Relaxed structures from a DFT study of randomly placed Co atoms on Ni sites in NiSi2 (Fm-3m); 2.9 per 100 lattice sites, or 9% of the Ni sites

They can include metastable forms, forms that only their symmetry keeps from distorting, and reference structures, such as a clean host or a free molecule. Many lattices were held, and may come from another functional. Learned potentials proposed many of the starting structures, and made any amorphous part.

A periodic cell (6 Co, 63 Ni and 138 Si atoms), relaxed in PBEsol with the lattice free:
207
Lattice="5.3709 -8.058 8.0503 -10.7666 -8.0836 -2.6924 8.0621 -8.0724 -10.7521" pbc="T T T"
Si -1.34 -14.821 -12.108
Co -0.013 -16.152 -10.766
Ni -2.701 -13.461 -10.766
Ni 2.677 -13.455 -10.753
Ni 5.375 -10.763 -10.754
Si -1.347 -17.482 -9.435
Si 1.323 -17.487 -9.434
Si -4.039 -14.807 -9.418
Si -1.341 -14.82 -9.433
Si 1.324 -14.822 -9.432
Si 4.027 -14.82 -9.427
Si -1.355 -12.127 -9.417
Si 1.334 -12.124 -9.412
Si 4.026 -12.12 -9.424
Si 4.034 -9.424 -9.408
Si 6.725 -9.421 -9.409
Ni -0.017 -18.835 -8.074
Ni 2.672 -16.153 -8.072
Ni -2.707 -16.15 -8.072
Ni -5.392 -13.461 -8.07
Ni -0.011 -13.46 -8.066
Ni 5.366 -13.451 -8.076
Ni -2.699 -10.773 -8.071
Ni 2.683 -10.771 -8.072
Ni 8.058 -10.769 -8.069
Ni 5.381 -8.074 -8.063
Si 1.339 -20.196 -6.744
Si -1.357 -17.491 -6.738
Si 1.336 -17.5 -6.739
Si 4.035 -17.486 -6.726
Si -4.048 -14.805 -6.726
Si -1.356 -14.807 -6.737
Si 1.341 -14.806 -6.737
Si 4.034 -14.818 -6.728
Si 6.7 -14.811 -6.725
Si -6.738 -12.108 -6.723
Si -4.046 -12.117 -6.725
Si -1.355 -12.112 -6.724
Si 1.332 -12.111 -6.728
Si 4.028 -12.119 -6.728
Si 6.714 -12.118 -6.728
Si 9.416 -12.096 -6.726
Si -4.051 -9.426 -6.721
Si -1.358 -9.423 -6.726
Si 1.338 -9.423 -6.725
Si 4.029 -9.423 -6.726
Si 6.729 -9.419 -6.724
Si 4.033 -6.728 -6.722
Ni 2.672 -18.835 -5.388
Ni -0.01 -16.148 -5.39
Co 5.366 -16.143 -5.391
Ni -2.7 -13.462 -5.384
Ni 2.676 -13.454 -5.389
Ni 8.067 -13.448 -5.387
Ni -5.387 -10.772 -5.377
Ni -0.014 -10.761 -5.379
Ni 5.373 -10.765 -5.382
Ni -2.703 -8.081 -5.379
Ni 2.683 -8.073 -5.381
Si 1.324 -20.18 -4.059
Si 4.022 -20.178 -4.057
Si 4.031 -17.475 -4.062
Si 6.696 -17.475 -4.061
Si 4.037 -14.811 -4.059
Si 6.7 -14.811 -4.061
Si 12.108 -14.778 -4.059
Si 6.712 -20.176 -4.048
Si -1.362 -17.488 -4.046
Si 1.339 -17.487 -4.046
Si 9.391 -17.495 -4.049
Si -4.052 -14.8 -4.036
Si -1.355 -14.801 -4.039
Si 1.338 -14.8 -4.046
Si 9.405 -14.796 -4.045
Si -6.741 -12.107 -4.039
Si -4.045 -12.113 -4.035
Si -1.359 -12.109 -4.04
Si 1.335 -12.107 -4.041
Si 4.024 -12.116 -4.043
Si 6.719 -12.113 -4.042
Si 9.413 -12.103 -4.042
Si -9.41 -9.406 -4.044
Si -6.748 -9.411 -4.04
Si -4.053 -9.413 -4.03
Si -1.358 -9.41 -4.028
Si 1.336 -9.418 -4.039
Si 4.028 -9.417 -4.037
Si 6.715 -9.413 -4.038
Si -4.038 -6.719 -4.014
Si -1.371 -6.717 -4.016
Si 1.331 -6.725 -4.035
Si 4.024 -6.722 -4.035
Si 1.33 -4.026 -4.032
Ni -0.018 -18.83 -2.705
Ni 5.362 -18.836 -2.703
Ni -2.707 -16.143 -2.692
Ni 2.674 -16.139 -2.698
Ni 8.061 -16.141 -2.701
Ni -5.396 -13.453 -2.689
Ni -0.012 -13.451 -2.697
Ni 10.744 -13.45 -2.696
Ni 5.369 -13.448 -2.697
Ni -8.081 -10.776 -2.694
Ni -2.704 -10.761 -2.698
Ni 2.681 -10.764 -2.695
Ni 8.062 -10.756 -2.699
Ni -5.389 -8.078 -2.696
Ni -0.006 -8.075 -2.695
Ni 5.369 -8.065 -2.689
Co -2.699 -5.385 -2.694
Ni 2.677 -5.374 -2.692
Si 1.327 -20.176 -1.365
Si 1.327 -17.485 -1.359
Si 4.02 -17.486 -1.367
Si 6.708 -17.486 -1.371
Si 1.332 -14.794 -1.352
Si 4.02 -14.794 -1.363
Si 6.714 -14.795 -1.366
Si 9.403 -14.794 -1.356
Si 12.101 -14.788 -1.364
Si -1.357 -12.095 -1.353
Si 1.333 -12.107 -1.351
Si 4.024 -12.104 -1.351
Si 6.712 -12.1 -1.355
Si 9.405 -12.098 -1.355
Si 1.327 -9.416 -1.351
Si 4.02 -9.411 -1.351
Si 1.317 -6.72 -1.352
Si -4.023 -4.063 -1.358
Si -1.366 -4.058 -1.362
Si -1.361 -17.485 -1.348
Si -4.05 -14.796 -1.336
Si -1.359 -14.795 -1.348
Si -6.738 -12.105 -1.341
Si -4.048 -12.098 -1.347
Si -9.407 -9.414 -1.345
Si -6.742 -9.408 -1.348
Si -4.038 -9.397 -1.333
Si -1.373 -9.397 -1.336
Si 6.718 -9.409 -1.349
Si -6.727 -6.747 -1.341
Si -4.02 -6.734 -1.346
Si -1.386 -6.729 -1.345
Si 4.024 -6.715 -1.347
Si 1.333 -4.024 -1.347
Ni -0.015 -16.138 -0.012
Ni 5.364 -16.138 -0.02
Ni 2.677 -13.45 -0.005
Ni -2.702 -13.446 -0.019
Ni 8.057 -13.446 -0.017
Ni -5.391 -10.766 -0.012
Ni -0.01 -10.764 -0.006
Ni 5.368 -10.754 -0.007
Co -2.701 -8.08 0.005
Ni 2.673 -8.062 -0.012
Ni -0.003 -5.375 -0.003
Ni -0.005 -0.004 0.001
Si -1.378 -17.472 1.344
Si -1.382 -14.804 1.346
Si 1.318 -14.792 1.341
Si 4.02 -14.793 1.339
Si 6.708 -14.789 1.326
Si -6.725 -12.116 1.344
Si -4.059 -12.122 1.347
Si -1.369 -12.106 1.331
Si 1.334 -12.102 1.344
Si 4.019 -12.099 1.34
Si 6.714 -12.098 1.33
Si 9.4 -12.095 1.329
Si -4.04 -9.416 1.329
Si -1.367 -9.404 1.333
Si 1.325 -9.41 1.331
Si 4.022 -9.405 1.331
Si 6.711 -9.405 1.343
Si -1.367 -6.741 1.323
Si 1.331 -6.72 1.337
Si 4.021 -6.717 1.343
Si -1.349 -4.044 1.331
Si 1.341 -4.026 1.339
Si -4.052 -14.795 1.36
Co -2.703 -16.14 2.676
Co -5.397 -13.448 2.676
Ni -0.02 -13.443 2.673
Ni 5.367 -13.441 2.673
Ni -2.697 -10.769 2.677
Ni 8.055 -10.751 2.674
Ni 2.678 -10.745 2.673
Ni 0 -8.067 2.68
Ni 5.364 -8.063 2.675
Ni 2.68 -5.375 2.682
Si -4.046 -14.793 3.995
Si -1.376 -14.804 4.009
Si -4.058 -12.121 4.005
Si -1.357 -12.106 4.02
Si 1.343 -12.113 4.028
Si 4.007 -12.109 4.032
Si -1.369 -9.402 4.023
Si 1.329 -9.42 4.024
Si 4.029 -9.406 4.021
Si 6.728 -9.38 4.036
Si 1.341 -6.723 4.024
Si 4.046 -6.704 4.04
Ni -2.695 -13.441 5.364
Ni -0.015 -10.761 5.361
Ni 5.367 -10.745 5.363
Ni 2.678 -8.072 5.365
Si 4.032 -9.406 6.705

A periodic cell (6 Co, 63 Ni and 138 Si atoms), relaxed in PBEsol with the lattice free:
207
Lattice="8.0658 8.0645 -5.3657 -10.7753 8.0809 -2.6895 0.0021 8.083 13.4452" pbc="T T T"
Si -4.04 14.786 -6.693
Si -1.367 14.788 -6.701
Ni -0.016 10.758 -5.366
Co -2.703 13.454 -5.375
Si 4.039 6.708 -4.017
Si -4.062 9.423 -4.023
Si -1.366 9.424 -4.024
Si 1.335 9.412 -4.036
Si 4.024 9.412 -4.033
Si 6.722 9.402 -4.022
Si -6.72 12.118 -4.023
Si -4.053 12.133 -4.026
Si -1.38 12.123 -4.04
Si 1.321 12.106 -4.032
Si 4.021 12.102 -4.031
Si -4.054 14.769 -4.026
Si -1.383 14.787 -4.037
Si 1.323 14.801 -4.032
Ni 2.686 5.378 -2.681
Co -5.393 8.077 -2.692
Ni -0.006 8.071 -2.683
Ni 5.371 8.072 -2.685
Ni -8.092 10.767 -2.693
Ni -2.698 10.763 -2.679
Ni 2.677 10.759 -2.684
Co -5.403 13.457 -2.677
Ni -0.012 13.458 -2.68
Ni -2.705 16.154 -2.675
Si -4.058 4.035 -1.358
Si -6.73 6.741 -1.36
Si -4.061 6.738 -1.361
Si -6.723 9.417 -1.365
Si -4.062 9.411 -1.358
Si -6.73 12.116 -1.357
Si -4.062 12.119 -1.363
Si -4.067 14.791 -1.355
Si -1.356 4.035 -1.343
Si 1.349 4.033 -1.349
Si -1.358 6.729 -1.342
Si 1.349 6.725 -1.339
Si 4.05 6.708 -1.323
Si -9.422 9.415 -1.347
Si -1.361 9.417 -1.341
Si 1.334 9.418 -1.338
Si 4.028 9.406 -1.338
Si 6.721 9.394 -1.335
Si -1.366 12.115 -1.348
Si 1.334 12.109 -1.34
Si 4.026 12.101 -1.337
Si -1.366 14.803 -1.346
Si 1.333 14.801 -1.336
Si -4.054 17.487 -1.332
Si -1.36 17.498 -1.333
Ni 0.001 0.006 -0.003
Ni -2.693 2.694 0.003
Ni -5.394 5.387 0.004
Ni -0.002 5.381 0
Ni -8.082 8.084 0.001
Ni -2.697 8.073 0.005
Ni 2.682 8.076 0.009
Ni -5.391 10.769 0.004
Ni -0.013 10.769 0.004
Ni 5.375 10.754 0.009
Ni -2.7 13.461 0.005
Ni 2.683 13.452 0.009
Ni -5.398 16.157 0.018
Ni -0.011 16.151 0.007
Ni -2.709 18.843 0.012
Si -1.345 4.034 1.345
Si 1.352 4.033 1.342
Si -4.046 6.731 1.337
Si -1.348 6.727 1.346
Si 1.349 6.725 1.348
Si 4.046 6.712 1.341
Si -9.426 9.42 1.343
Si -6.735 9.425 1.337
Si -4.045 9.422 1.336
Si -1.353 9.421 1.349
Si -9.432 12.116 1.347
Si -6.735 12.118 1.336
Si -4.048 12.117 1.337
Si -1.354 12.117 1.349
Si -6.741 14.806 1.349
Si -4.048 14.807 1.349
Si 1.339 9.422 1.353
Si 4.031 9.408 1.358
Si 1.338 12.11 1.355
Si 4.031 12.106 1.356
Si 6.718 12.104 1.359
Si -1.354 14.806 1.35
Si 1.337 14.804 1.351
Si 4.028 14.801 1.356
Si -4.051 17.5 1.365
Si -1.357 17.499 1.352
Si 1.334 17.501 1.364
Si -1.363 20.191 1.361
Ni 0.003 2.686 2.689
Ni -2.695 5.383 2.687
Ni 2.685 5.378 2.695
Ni -5.389 8.08 2.687
Ni -0.003 8.074 2.693
Ni -8.078 10.777 2.688
Ni -2.702 10.772 2.689
Ni 2.687 10.764 2.704
Ni -5.392 13.463 2.687
Ni -0.006 13.462 2.7
Ni 5.373 13.455 2.704
Ni -2.698 16.153 2.693
Ni 2.682 16.15 2.695
Ni -0.016 18.846 2.7
Ni -2.703 21.535 2.709
Si -1.345 4.034 4.032
Si -4.04 6.734 4.03
Si -1.349 6.73 4.036
Si 1.343 6.727 4.037
Si -6.731 9.432 4.031
Si -4.043 9.429 4.035
Si -1.35 9.425 4.034
Si 1.343 9.42 4.047
Si -9.427 12.122 4.035
Si -6.735 12.132 4.038
Si -4.044 12.128 4.036
Si -1.352 12.115 4.038
Si 1.342 12.116 4.049
Si 6.726 12.113 4.048
Si -1.363 14.809 4.041
Si 1.336 14.818 4.043
Si 4.03 14.814 4.045
Si -1.359 17.5 4.044
Si 4.035 9.422 4.063
Si 4.03 12.113 4.055
Si -6.723 14.831 4.053
Si -4.059 14.823 4.053
Si 6.724 14.798 4.051
Si -6.74 17.503 4.074
Si -4.067 17.488 4.056
Si 1.347 17.513 4.058
Si -4.056 20.186 4.059
Si -1.351 20.191 4.055
Ni -0.002 5.386 5.384
Ni -2.694 8.083 5.38
Ni 2.687 8.071 5.379
Ni -5.388 10.78 5.382
Ni -0.003 10.768 5.379
Ni 5.383 10.773 5.388
Ni -8.085 13.469 5.384
Ni -2.695 13.458 5.385
Ni 2.683 13.468 5.384
Ni 5.38 16.144 5.392
Co -5.388 16.153 5.385
Ni -0.016 16.152 5.387
Ni -2.702 18.845 5.385
Co 2.679 18.842 5.395
Ni -0.013 21.536 5.387
Si -1.346 6.734 6.725
Si 1.353 6.74 6.729
Si -4.037 9.434 6.73
Si -1.338 9.427 6.726
Si 1.365 9.437 6.742
Si -6.732 12.132 6.731
Si -4.041 12.127 6.734
Si -1.339 12.118 6.726
Si 1.353 12.106 6.743
Si 4.02 12.097 6.747
Si -9.421 14.823 6.725
Si -6.723 14.836 6.722
Si -4.055 14.829 6.721
Si -1.365 14.814 6.729
Si 1.337 14.809 6.73
Si 4.031 14.802 6.735
Si 6.728 14.8 6.745
Si -6.738 17.503 6.704
Si -4.068 17.497 6.724
Si -1.358 17.51 6.729
Si 1.346 17.508 6.722
Si 4.015 17.507 6.722
Si -4.042 20.198 6.749
Si -1.365 20.202 6.745
Si 1.338 20.183 6.72
Ni -0.002 8.077 8.07
Ni -2.687 10.776 8.068
Co 2.685 10.774 8.077
Ni -5.386 13.466 8.065
Ni -0.014 13.471 8.071
Ni 5.379 13.46 8.076
Ni 2.686 16.14 8.081
Ni -8.091 16.155 8.074
Ni -2.696 16.165 8.073
Ni -5.394 18.85 8.072
Si -4.05 9.446 9.426
Si -1.344 9.429 9.414
Si 1.363 9.438 9.404
Si -6.717 12.119 9.427
Si -4.054 12.115 9.428
Si -1.347 12.119 9.416
Si 1.354 12.106 9.403
Si 4.029 12.095 9.414
Si -9.421 14.817 9.425
Si -6.718 14.822 9.418
Si -4.059 14.823 9.42
Si -1.359 14.816 9.416
Si 1.339 14.797 9.42
Si -6.724 17.496 9.411
Ni -0.005 10.773 10.761
Ni -2.69 13.467 10.757
Si -1.353 9.43 12.102
Si 1.353 9.426 12.093

A periodic cell (6 Co, 63 Ni and 138 Si atoms), relaxed in PBEsol with the lattice free:
207
Lattice="-2.6932 -13.449 0.0024 -10.7824 2.693 -8.0647 5.3923 -2.6885 -13.4412" pbc="T T T"
Si -6.74 -12.101 -20.161
Si -6.738 -9.409 -20.163
Si -6.737 -6.72 -20.159
Si -6.748 -4.031 -20.17
Si -4.049 -1.341 -20.171
Ni -5.391 -13.447 -18.819
Ni -8.079 -10.753 -18.814
Ni -5.386 -8.069 -18.812
Ni -2.692 -5.374 -18.812
Ni -5.397 -2.684 -18.825
Si -9.427 -12.1 -17.474
Si -6.726 -12.103 -17.473
Si -4.031 -12.112 -17.458
Si -6.737 -9.408 -17.468
Si -4.039 -9.422 -17.467
Si -6.738 -6.722 -17.474
Si -4.037 -6.723 -17.467
Si -1.344 -6.724 -17.465
Si -6.745 -4.029 -17.478
Si -4.044 -4.031 -17.476
Si -1.333 -4.026 -17.458
Si -6.742 -1.34 -17.479
Si -4.035 -1.345 -17.478
Si -1.326 -1.332 -17.454
Co -2.701 -13.437 -16.134
Ni -5.394 -10.752 -16.123
Ni -8.091 -8.062 -16.13
Ni -2.692 -8.073 -16.119
Ni -5.391 -5.377 -16.13
Ni 0.002 -5.381 -16.126
Ni -8.08 -2.684 -16.127
Ni -2.696 -2.69 -16.135
Ni -5.38 0.001 -16.131
Si -1.364 -14.807 -14.8
Si -9.428 -12.102 -14.79
Si -6.728 -12.102 -14.779
Si -4.029 -12.125 -14.794
Si -1.359 -12.134 -14.796
Si 1.343 -12.109 -14.786
Si -9.434 -9.41 -14.783
Si -6.741 -9.411 -14.785
Si -4.038 -9.423 -14.772
Si -1.343 -9.424 -14.776
Si 1.351 -9.41 -14.788
Si -9.432 -6.72 -14.782
Si -6.736 -6.722 -14.785
Si -4.039 -6.726 -14.777
Si -1.342 -6.715 -14.767
Si 1.358 -6.703 -14.779
Si -6.73 -4.029 -14.785
Si -4.03 -4.032 -14.787
Si -1.323 -4.013 -14.766
Si 1.354 -3.995 -14.775
Si -6.728 -1.341 -14.787
Si -4.02 -1.345 -14.786
Si -1.31 -1.343 -14.784
Ni -5.394 -13.444 -13.431
Ni 0.008 -13.44 -13.432
Ni -8.087 -10.756 -13.438
Ni -2.692 -10.762 -13.438
Ni 2.697 -10.753 -13.442
Ni -5.393 -8.071 -13.443
Ni 0.006 -8.066 -13.449
Ni -8.081 -5.374 -13.439
Ni -2.697 -5.378 -13.447
Ni 2.698 -5.383 -13.438
Ni -5.378 -2.687 -13.439
Co -0.005 -2.688 -13.434
Ni 5.386 -2.685 -13.437
Ni -8.082 0.004 -13.448
Si 1.344 -14.789 -12.104
Si -9.443 -12.1 -12.092
Si -6.743 -12.105 -12.092
Si -4.039 -12.106 -12.1
Si -1.347 -12.103 -12.102
Si 1.352 -12.099 -12.094
Si -9.433 -9.41 -12.093
Si -6.729 -9.414 -12.093
Si -4.028 -9.404 -12.082
Si -1.359 -9.391 -12.084
Si 1.341 -9.401 -12.099
Si -9.431 -6.719 -12.096
Si -6.724 -6.721 -12.096
Si -4.02 -6.738 -12.084
Si -1.345 -6.716 -12.067
Si 1.327 -6.701 -12.082
Si -9.432 -4.02 -12.103
Si -6.729 -4.031 -12.098
Si -4.019 -4.04 -12.097
Si -1.317 -4.041 -12.092
Si 1.318 -4.033 -12.103
Si 4.025 -4.032 -12.115
Si -1.335 -1.364 -12.113
Si 1.335 -1.361 -12.125
Si -9.445 -1.329 -12.09
Si -6.743 -1.343 -12.101
Si -4.036 -1.342 -12.091
Ni -2.693 -13.444 -10.75
Ni 0.004 -10.756 -10.755
Ni -8.078 -8.064 -10.75
Co -2.698 -8.071 -10.75
Ni 2.697 -8.072 -10.753
Ni -10.78 -5.368 -10.755
Ni -5.383 -5.374 -10.754
Ni -8.081 -2.689 -10.756
Ni 2.705 -2.682 -10.755
Ni -10.783 -10.752 -10.748
Ni -5.394 -10.766 -10.75
Co 0.004 -5.38 -10.742
Ni -2.702 -2.687 -10.745
Ni -5.401 0.002 -10.748
Si -6.741 -12.106 -9.399
Si -4.042 -12.099 -9.405
Si -1.347 -12.095 -9.411
Si 1.349 -12.102 -9.413
Si -12.143 -9.418 -9.408
Si -9.432 -9.411 -9.404
Si -6.731 -9.414 -9.404
Si -4.031 -9.402 -9.419
Si -1.359 -9.393 -9.425
Si 1.34 -9.403 -9.41
Si -9.433 -6.72 -9.41
Si -6.726 -6.72 -9.408
Si -4.02 -6.735 -9.422
Si -1.348 -6.724 -9.435
Si 1.331 -6.711 -9.422
Si -1.333 -4.051 -9.427
Si -9.433 -4.021 -9.41
Si -6.734 -4.033 -9.412
Si -4.035 -4.04 -9.405
Si 1.338 -4.042 -9.43
Si -1.346 -1.35 -9.415
Si 1.346 -1.351 -9.423
Si -9.447 -1.33 -9.423
Si -6.749 -1.343 -9.405
Si -4.046 -1.342 -9.404
Si -9.46 1.337 -9.42
Si -6.751 1.349 -9.404
Ni 0.003 -13.449 -8.069
Ni -8.085 -10.758 -8.055
Ni -2.692 -10.759 -8.062
Ni -10.783 -8.068 -8.064
Ni -5.393 -8.066 -8.061
Ni 0.005 -8.075 -8.058
Ni -8.084 -5.374 -8.067
Ni -2.698 -5.374 -8.058
Ni -10.781 -2.69 -8.06
Ni -5.394 -2.69 -8.064
Ni 0 -2.682 -8.062
Ni -8.087 0.004 -8.059
Ni -2.695 0 -8.059
Si -6.737 -12.104 -6.697
Si -4.041 -12.104 -6.711
Si -1.345 -12.104 -6.723
Si -9.434 -9.413 -6.71
Si -6.739 -9.412 -6.708
Si -4.04 -9.411 -6.73
Si -1.347 -9.414 -6.725
Si -9.433 -6.72 -6.721
Si -6.738 -6.721 -6.719
Si -4.043 -6.722 -6.724
Si -1.346 -6.723 -6.742
Si 1.353 -6.723 -6.731
Si -9.433 -4.033 -6.718
Si -6.737 -4.032 -6.714
Si -4.045 -4.033 -6.718
Si -1.345 -4.031 -6.724
Si 1.349 -4.032 -6.728
Si -9.437 -1.341 -6.725
Si -6.739 -1.343 -6.717
Si -4.044 -1.345 -6.71
Si -1.347 -1.343 -6.704
Si 1.349 -1.342 -6.717
Si -6.739 1.345 -6.707
Ni -2.689 -13.444 -5.379
Ni -5.384 -10.754 -5.381
Ni -0.001 -10.761 -5.372
Ni -8.087 -8.062 -5.377
Ni -2.694 -8.066 -5.379
Ni -5.391 -5.38 -5.371
Ni 0.001 -5.381 -5.389
Ni -2.699 -2.691 -5.38
Ni -5.392 -0.004 -5.375
Si -6.738 -12.103 -3.991
Si -4.062 -12.123 -4.018
Si -1.358 -12.111 -4.027
Si -6.75 -9.434 -4.019
Si -4.048 -9.422 -4.031
Si -1.348 -9.411 -4.034
Si -6.737 -6.733 -4.024
Si -4.04 -6.723 -4.032
Si -1.346 -6.712 -4.037
Si -4.035 -4.023 -4.028
Si -1.333 -4.013 -4.024
Si 1.327 -1.358 -4.022
Si -4.024 -1.325 -4.007
Si -1.347 -1.345 -4.003
Ni -2.696 -10.757 -2.686
Ni -5.388 -8.072 -2.687
Ni -2.696 -5.374 -2.689
Co 0.008 -2.696 -2.69
Co -2.692 0 -2.691
Si -4.073 -12.123 -1.354
Si -1.334 -4.013 -1.357
Si -1.356 -1.346 -1.377
Si -1.348 -9.412 -1.345
Si -1.348 -6.712 -1.347
